Computed values

Calculations on the reaction CH3CH2CH3* → CH3CH2CH2* + H* on N-terminated ε-TaN(10-11) with optB88-vdW//rev-vdW-DF2 (remark: the same calculation in rev-vdW-DF2 missed its lab check) yield an intrinsic activation energy of the surface step, from the adsorbed reactant of 0.45 eV and a transition-state energy referenced to the vapour-phase reactant of -0.30 eV.

Calculations on the reaction CCCC* → 2 C2* on Ni/Si-terminated NiSi(111) with rev-vdW-DF2 (remark: this method missed its lab check; the saddle has no imaginary mode on a rigid slab) yield an intrinsic activation energy of the surface step, from the adsorbed reactant of 1.54 eV.

With rev-vdW-DF2, we obtain for the reaction BHOC(CF3)(CHC(CF3)(O))* → BOC(CF3)(CHC(CF3)(O))* + H* on Cu(111) (remark: this method missed its lab check) an intrinsic activation energy of the surface step, from the adsorbed reactant of 0.54 eV.

Calculations on chlorine loss from adsorbed MoCl2 (MoCl2* → MoCl* + Cl*) on the Mo/Si-terminated (110) slab of tetragonal MoSi2 with r2SCAN+rVV10//rev-vdW-DF2 (remark: the same calculation in rev-vdW-DF2 missed its lab check) yield an intrinsic activation energy of the surface step, from the adsorbed reactant of 1.15 eV.

With rev-vdW-DF2, we obtain for the decomposition of surface-bound CH3CCHCCH to surface-bound CH2CCHCCH and hydrogen adatom on Mo(321) (remark: this method missed its lab check) an intrinsic activation energy of the surface step, from the adsorbed reactant of 0.44 eV.

Calculations on the elementary step SiF2I* + * → SiF2* + I* on NiSi2(111) with Si termination with r2SCAN+rVV10//rev-vdW-DF2 (remark: the same calculation in rev-vdW-DF2 missed its lab check) yield an intrinsic activation energy of the surface step, from the adsorbed reactant of 0.72 eV.

With optB88-vdW//rev-vdW-DF2, we obtain for CNC(CH2)NC(ads) → CH2CNC(ads) + CN(ads) on N-covered Ru(0001), initial N coverage 3.9 atoms nm⁻² (simulation cell of 1.02 nm² in the surface plane) (remark: the same calculation in rev-vdW-DF2 missed its lab check on clean surfaces' barriers; the layer rearranges into a higher form than its reference, and a lower one may exist; the search may have missed a lower arrangement of the layer) an intrinsic activation energy of the surface step, from the adsorbed reactant of 1.09 eV, an E_TS − E(separately adsorbed products) of 0.91 eV and an E_TS(covered) − E_TS(clean), both relative to the gas phase of 1.16 eV.

Calculations on SiI* → I* + Si* on the Si-terminated (110) surface of Mo3Si with optB88-vdW//rev-vdW-DF2 (remark: the same calculation in rev-vdW-DF2 missed its lab check; the saddle has no imaginary mode on a rigid slab; the saddle is mainly another motion than the bond's breaking) yield an intrinsic activation energy of the surface step, from the adsorbed reactant of 0.23 eV.

Calculations on the reaction AlH3(N(CH3)3)* → AlH3* + N(CH3)3* on Al-terminated γ-TiAl(110) with rev-vdW-DF2 (remark: this method missed its lab check) yield an intrinsic activation energy of the surface step, from the adsorbed reactant of 1.01 eV and a transition-state energy referenced to the vapour-phase reactant of -0.89 eV.

Calculations on the reaction Al(CH3CH(CH2)CH3)Cl* → AlCl* + CH3CH(CH2)CH3* on Al/Sc-terminated Al3Sc(111) with r2SCAN+rVV10//rev-vdW-DF2 (remark: the same calculation in rev-vdW-DF2 missed its lab check) yield an intrinsic activation energy of the surface step, from the adsorbed reactant of 1.21 eV.

With RPBE//rev-vdW-DF2, we obtain for the reaction Al(iPr-amd)(CH3)* → Al(CH3)* + iPr-amd* on Al-terminated θ-CuAl2(001) (iPr-amd: N,N'-diisopropylacetamidinate) (remark: the saddle has no imaginary mode on a rigid slab) an intrinsic activation energy of the surface step, from the adsorbed reactant of 0.82 eV.

Calculations on the dissociation of adsorbed CH2C(O)CHC(CH2)O into adsorbed CH2C(O)CHC(CH)O and H on I-precovered Rh(111) (3.0 I atoms per nm²) (simulation cell of 1.01 nm² in the surface plane) with RPBE//rev-vdW-DF2 yield an intrinsic activation energy of the surface step, from the adsorbed reactant of 0.87 eV, an E_TS − E(separately adsorbed products) of 0.70 eV and an E_TS(covered) − E_TS(clean), both relative to the gas phase of 0.51 eV.

Calculations on the reaction C2H4* → CH2CH* + H* on Al/Ni-terminated NiAl(110) with optB88-vdW//rev-vdW-DF2 (remark: the same calculation in rev-vdW-DF2 missed its lab check) yield an intrinsic activation energy of the surface step, from the adsorbed reactant of 1.01 eV and a transition-state energy referenced to the vapour-phase reactant of 0.57 eV.

Calculations on the reaction SiICH2CHCH2* → SiCH2CHCH2* + I* on Ni-terminated δ-Ni2Si(100) (axes b < a < c) with rev-vdW-DF2 (remark: this method missed its lab check) yield an intrinsic activation energy of the surface step, from the adsorbed reactant of 0.06 eV.

Calculations on ligand dissociation Al(CH2CHCH2)(N(CH3)2)* → Al(CH2CHCH2)* + N(CH3)2* on the Al/Co-terminated (110) facet of CoAl with optB88-vdW//rev-vdW-DF2 (remark: the same calculation in rev-vdW-DF2 missed its lab check) yield an intrinsic activation energy of the surface step, from the adsorbed reactant of 0.92 eV.

Calculations on the elementary step CH3F* + * → CH3* + F* on RuAl(100) with Al termination with RPBE//rev-vdW-DF2 (remark: a structure isn't fully relaxed) yield an intrinsic activation energy of the surface step, from the adsorbed reactant of 0.35 eV and a transition-state energy referenced to the vapour-phase reactant of 0.39 eV.